Formula	Case	Theory	Calculated minimum direct band gap [eV]
tetragonal lanthanum vanadate	[100] axis strained uniaxially by -1%	TPSS	3.187